Simulation summary

compound	symmetry	case	theory	surface energy γ [J/m2]
Br₃FeTl(001) surface	#62	film 7.5 angstroms in thickness	SevenNet-0 (machine-learned potential)	0.06